Calculated properties

- K2SiP2 [Ibam]: DFT-PBE average volume per atom 27.7 Å³ per atom
- intermetallic GdScPt2 [Pnma]: DFT-r2SCAN magnetization M 1.81 μ_B/atom
- VMn2As (vanadium manganese arsenide) [Fm-3m]: DFT-PBE density 8.35 g cm⁻³, energy relative to competing phases 84 meV/atom, cohesion energy 4.23 eV/atom, electronic DOS g(E_F) 0.36 per eV per atom
- Nb2P5 (niobium phosphide) [P21/m]: DFT-r2SCAN formation energy -0.64 eV/atom
- beta-HfNCl: DD-r²SCANH with spin-orbit coupling theoretical VBM–CBM gap 3.84 eV; vs observed: band gap 3.5 eV (β, indirect, approximate)
- CrMn2C2 [Pnma], no spin: DFT-PBE modulus of rigidity 149 GPa, elastic modulus 390 GPa
- C1 N4 Th2 [P-1], spin-restricted: DFT-r2SCAN theoretical VBM–CBM gap 2.49 eV
- Hf2Co3Si (hafnium cobalt silicide) [P63/mmc]: DFT-r2SCAN theoretical VBM–CBM gap 0.00 eV
- AcCdInO4 (actinium cadmium indium oxide) [Pnma]: DFT-r2SCAN formation energy -2.28 eV/atom
- La2IrI2 (lanthanum iridium iodide) [R-3m]: r²SCAN+D3 formation energy -1.33 eV/atom
- K3Ni2F8 (potassium nickel fluoride) [Amm2]: r²SCAN+U (remark: the magnetic order is undecided) magnetization M 0.00 μ_B/atom
- RbTaTe3 (rubidium tantalum telluride) [C2221]: DFT-r2SCAN formation energy -0.72 eV/atom
- KZrTi2O6 (potassium zirconium titanium oxide) [P21]: r²SCAN+U density 4.66 g cm⁻³, energy relative to competing phases 71 meV/atom
- SrFe2PdO5 (strontium iron palladium oxide) [P4/mbm]: DFT-r2SCAN formation energy -1.70 eV/atom
- Gd2ZnSb4 [P-4m2]: r²SCAN+rVV10 average volume per atom 26.2 Å³ per atom
- PtBr2 [R-3m]: r²SCAN+rVV10 magnetization M 0.00 μ_B/atom